When a Cl atom (in Cl4H2NSi2; bonded to Si; Cl-Si 2.03 Å; one of 3 alike) of the adsorbed product of the step O-Si(SiCl3)Cl2* + NH3 → O-Si(SiCl3)Cl(NH2)* + HCl (earlier: Si2Cl6 binds at O-H and loses Cl as HCl; SiCl3 = trichlorosilyl) on α-cristobalite SiO₂(101) surface with 4.9 single silanol groups per nm² (surface coverage 0.61 nm⁻²) is calculated with HSE06 ΔSCF on r2SCAN+rVV10 geometries (remark: not checked against measurements; the product may have lower forms), the core-level Cl 2p3/2 binding-energy shift (relative to Cl bonded to Si in gaseous Si2Cl6) is -0.32 eV.